Calculated properties

[LAK on r2SCAN geometries] amorphous InGaZnO4 of low density (5.53 g/cm³), In atom (neighbours O at 2.07, 2.10, 2.27, 2.39 and 2.44 Å; nearest metal Zn at 3.14 Å; 2.1 Å from the defect) with the most spin in its sphere at an O vacancy with one H 2.1 Å away (charge 0; as H on metal; the missing O was bonded to 2 In and 1 Zn; the metals nearest to the vacant site are In at 2.1 Å, In at 2.1 Å, Zn at 2.4 Å, Zn at 3.6 Å and Zn at 3.6 Å) (remark: a learned potential made the glass; the structure isn't a minimum in HSE06; it may ionize in a larger cell; this form is never the stable one in HSE06): site-projected s spin magnetisation (PAW sphere) = 0.112 electrons, on-site p spin magnetisation within the PAW radius = 0.064 electrons, on-site d spin population (PAW sphere) = 0.001 electrons
[LAK on r2SCAN geometries] a-In–Ga–Zn–O with cation ratio In:Ga:Zn = 2:1:3, Ga atom (neighbours O at 1.82, 1.85, 1.85 and 1.90 Å; nearest metal Zn at 2.89 Å; 4.85 Å from the defect) at an O vacancy with one H 3.0 Å away (charge 0; as H on metal; the missing O was bonded to 2 In and 2 Zn; the metals nearest to the vacant site are In at 1.8 Å, Zn at 2.1 Å, Zn at 2.1 Å, Zn at 2.5 Å and Zn at 3.4 Å) (remark: a learned potential made the glass; the structure isn't a minimum in HSE06; this form is never the stable one in HSE06): site-projected s spin magnetisation (PAW sphere) = 0.002 electrons, on-site p spin magnetisation within the PAW radius = 0.002 electrons, on-site d spin population (PAW sphere) = 0.001 electrons
[HSE06 on r2SCAN geometries] amorphous oxide of In and Ga in the atomic ratio 2:1, In atom (neighbours O at 2.07, 2.11 and 2.14 Å; nearest metal Ga at 3.01 Å; 2.21 Å from the defect) with the most spin in its sphere at an O vacancy holding one H (charge 0; as H on metal; the missing O was bonded to 2 In and 2 Ga; nearest metals Ga at 1.9 Å, Ga at 2.1 Å, In at 2.2 Å, In at 2.6 Å and Ga at 3.4 Å) (remark: a learned potential made the glass; the structure isn't a minimum in HSE06; it may ionize in a larger cell; this form is never the stable one in HSE06): site-projected s spin magnetisation (PAW sphere) = 0.173 electrons, on-site p spin magnetisation within the PAW radius = 0.071 electrons, on-site d spin population (PAW sphere) = 0.011 electrons
[LAK on r2SCAN geometries] a-In–Ga–Zn–O with cation ratio In:Ga:Zn = 1:1:2, Zn atom (neighbours O at 1.97, 1.98, 2.01 and 2.02 Å; nearest metal Zn at 2.89 Å; 5.1 Å from the defect) at an O vacancy with one H 2.2 Å away (charge 0; as H on metal; the missing O was bonded to 2 Ga and 1 Zn; the metals nearest to the vacant site are Ga at 1.9 Å, Zn at 2.5 Å, Ga at 2.7 Å, Zn at 3.1 Å and Zn at 3.2 Å) (remark: a learned potential made the glass; this form is never the stable one in HSE06): site-projected s spin magnetisation (PAW sphere) = 0.004 electrons, on-site p spin magnetisation within the PAW radius = 0.003 electrons, on-site d spin population (PAW sphere) = 0.002 electrons
[HSE06 on r2SCAN geometries] amorphous In-Ga-Zn oxide (In:Ga:Zn = 2:3:1), In atom (neighbours O at 2.04, 2.09, 2.09 and 2.20 Å; H at 2.08 Å; nearest metal In at 3.16 Å; 2.08 Å from the defect) at an O vacancy holding one H (charge 0; as H on metal; the missing O was bonded to 3 In; nearest metals In at 2.0 Å, In at 2.1 Å, Ga at 2.4 Å, In at 2.6 Å and Ga at 3.1 Å) (remark: a learned potential made the glass; it may ionize in a larger cell; this form is never the stable one in HSE06): site-projected s spin magnetisation (PAW sphere) = 0.003 electrons, on-site p spin magnetisation within the PAW radius = 0.002 electrons, on-site d spin population (PAW sphere) = 0.001 electrons
[LAK on r2SCAN geometries] a-In–Ga–Zn–O with cation ratio In:Ga:Zn = 5:1:6, In atom (neighbours O at 2.11, 2.12, 2.13, 2.15 and 2.25 Å; nearest metal Zn at 2.99 Å; 2.02 Å from the defect) at an O vacancy with one H 2.4 Å away (charge 0; as H on metal; the missing O was bonded to 2 In and 2 Zn; the metals nearest to the vacant site are In at 1.8 Å, In at 2.0 Å, In at 2.5 Å, Zn at 2.5 Å and Zn at 2.8 Å) (remark: a learned potential made the glass; it may ionize in a larger cell; this form is never the stable one in HSE06): site-projected s spin magnetisation (PAW sphere) = 0.026 electrons, on-site p spin magnetisation within the PAW radius = 0.033 electrons, on-site d spin population (PAW sphere) = 0.012 electrons
[LAK on r2SCAN geometries] amorphous Ga-Zn oxide (Ga:Zn = 1:5), O atom (neighbours Zn at 1.96 Å (which has 3 O), Zn at 1.99 Å (4 O), Zn at 2.00 Å (4 O), Zn at 2.01 Å (4 O); 2.19 Å from the defect) at an O vacancy holding one H (charge 0; as H on metal; the missing O was bonded to 4 Zn; nearest metals Zn at 1.8 Å, Zn at 1.9 Å, Zn at 2.1 Å, Zn at 2.4 Å and Zn at 3.6 Å) (remark: a learned potential made the glass; this form is never the stable one in HSE06): site-projected s spin magnetisation (PAW sphere) = 0.008 electrons, on-site p spin magnetisation within the PAW radius = 0.060 electrons
[r2SCAN meta-GGA] amorphous In-Ga-Zn oxide (In:Ga:Zn = 4:1:1), O atom (neighbours Zn at 1.83 Å (which has 3 O), In at 2.19 Å (6 O), In at 2.25 Å (5 O); 2.84 Å from the defect) at an O vacancy (charge +1; the missing O was bonded to 2 In, 1 Ga and 1 Zn; nearest metals Zn at 1.9 Å, Ga at 2.0 Å, In at 2.5 Å, In at 2.7 Å and Ga at 3.2 Å) (remark: a learned potential made the glass; the structure isn't a minimum in HSE06; this form is never the stable one in HSE06): site-projected s spin magnetisation (PAW sphere) = 0.003 electrons, on-site p spin magnetisation within the PAW radius = 0.061 electrons
[LAK on r2SCAN geometries] a-In–Ga–Zn–O with cation ratio In:Ga:Zn = 1:3:6, H atom (neighbours Ga at 1.56 Å (which has 3 O), Zn at 1.98 Å (4 O); nearest O at 2.17 and 2.59 Å) at an O vacancy holding one H (charge 0; as H on metal; the missing O was bonded to 1 In, 2 Ga and 1 Zn; nearest metals Zn at 1.7 Å, Ga at 1.9 Å, Ga at 2.3 Å, In at 2.7 Å and Ga at 3.2 Å) (remark: a learned potential made the glass; it may ionize in a larger cell; this form is never the stable one in HSE06): site-projected s spin magnetisation (PAW sphere) = 0.003 electrons
[HSE06 on r2SCAN geometries] a-In–Ga–Zn–O with cation ratio In:Ga:Zn = 2:1:2, In atom (neighbours O at 2.03, 2.06, 2.18, 2.19 and 2.58 Å; nearest metal In at 3.18 Å; 2.13 Å from the defect) at an O vacancy with one H 3.6 Å away (charge 0; as H on metal; the missing O was bonded to 1 In, 1 Ga and 1 Zn; the metals nearest to the vacant site are In at 1.9 Å, In at 2.0 Å, In at 2.1 Å, In at 3.3 Å and In at 3.8 Å) (remark: a learned potential made the glass; this form is never the stable one in HSE06): site-projected s spin magnetisation (PAW sphere) = 0.007 electrons, on-site p spin magnetisation within the PAW radius = 0.006 electrons, on-site d spin population (PAW sphere) = 0.003 electrons
[r2SCAN meta-GGA] amorphous In-Zn oxide (In:Zn = 2:1), In atom (neighbours O at 2.09, 2.16 and 2.18 Å; H at 1.87 Å; nearest metal In at 3.26 Å; 1.87 Å from the defect) at an O vacancy with one H 3.3 Å away (charge 0; as H on metal; the missing O was bonded to 1 In and 2 Zn; the metals nearest to the vacant site are In at 2.0 Å, In at 2.0 Å, In at 2.6 Å, In at 2.7 Å and In at 3.8 Å) (remark: a learned potential made the glass; it may ionize in a larger cell; this form is never the stable one in HSE06): site-projected s spin magnetisation (PAW sphere) = 0.042 electrons, on-site p spin magnetisation within the PAW radius = 0.038 electrons, on-site d spin population (PAW sphere) = 0.010 electrons
[LAK on r2SCAN geometries] amorphous In-Zn oxide (In:Zn = 1:3), Zn atom (neighbours O at 1.93, 1.94 and 2.00 Å; H at 1.61 Å; nearest metal Zn at 2.51 Å; 1.61 Å from the defect) at an O vacancy holding one H (charge 0; as H on metal; the missing O was bonded to 1 In and 3 Zn; nearest metals Zn at 1.6 Å, In at 2.1 Å, Zn at 2.1 Å, Zn at 2.1 Å and Zn at 3.1 Å) (remark: a learned potential made the glass; it may ionize in a larger cell; this form is never the stable one in HSE06): site-projected s spin magnetisation (PAW sphere) = 0.004 electrons, on-site p spin magnetisation within the PAW radius = 0.007 electrons, on-site d spin population (PAW sphere) = 0.010 electrons
[r2SCAN meta-GGA] amorphous oxide of Ga and Zn in the atomic ratio 5:1, Ga atom (neighbours O at 1.82, 1.86 and 1.87 Å; nearest metal Ga at 3.13 Å; 1.76 Å from the defect) with the most spin in its sphere at an O vacancy with one H 2.3 Å away (charge 0; as H on metal; the missing O was bonded to 3 Ga; the metals nearest to the vacant site are Ga at 1.8 Å, Ga at 2.0 Å, Ga at 2.2 Å, Ga at 3.1 Å and Zn at 3.4 Å) (remark: a learned potential made the glass; this form is never the stable one in HSE06): site-projected s spin magnetisation (PAW sphere) = 0.103 electrons, on-site p spin magnetisation within the PAW radius = 0.121 electrons, on-site d spin population (PAW sphere) = 0.005 electrons
[HSE06 on r2SCAN geometries] amorphous-phase Ga₂O₃, O atom (neighbours Ga at 1.85 Å (which has 4 O), Ga at 1.88 Å (3 O), Ga at 1.90 Å (5 O); 5.4 Å from the defect) at an O vacancy holding one H (charge 0; as H on metal; the missing O was bonded to 3 Ga; nearest metals Ga at 2.0 Å, Ga at 2.1 Å, Ga at 2.1 Å, Ga at 3.0 Å and Ga at 3.2 Å) (remark: a learned potential made the glass; this form is never the stable one in HSE06): site-projected s spin magnetisation (PAW sphere) = 0.005 electrons, on-site p spin magnetisation within the PAW radius = 0.048 electrons
[HSE06 on r2SCAN geometries] amorphous oxide of In and Zn in the atomic ratio 5:1, In atom (neighbours O at 2.03, 2.04, 2.11, 2.24 and 2.44 Å; nearest metal In at 3.00 Å; 3.77 Å from the defect) at an O vacancy holding one H (charge 0; as H on metal; the missing O was bonded to 4 In; nearest metals In at 1.8 Å, In at 2.4 Å, In at 2.7 Å, In at 2.7 Å and Zn at 3.4 Å) (remark: a learned potential made the glass; it may ionize in a larger cell; this form is never the stable one in HSE06): site-projected s spin magnetisation (PAW sphere) = 0.003 electrons, on-site p spin magnetisation within the PAW radius = 0.006 electrons, on-site d spin population (PAW sphere) = 0.009 electrons
[r2SCAN meta-GGA] amorphous oxide of Ga and Zn in the atomic ratio 1:2, Zn atom (neighbours O at 1.93, 2.06, 2.09 and 2.14 Å; nearest metal Zn at 2.76 Å; 2.09 Å from the defect) at an O vacancy holding one H (charge 0; as H on metal; the missing O was bonded to 2 Ga and 1 Zn; nearest metals Ga at 1.7 Å, Ga at 2.0 Å, Zn at 2.1 Å, Zn at 2.5 Å and Zn at 3.4 Å) (remark: a learned potential made the glass; this form is never the stable one in HSE06): site-projected s spin magnetisation (PAW sphere) = 0.023 electrons, on-site p spin magnetisation within the PAW radius = 0.030 electrons, on-site d spin population (PAW sphere) = 0.017 electrons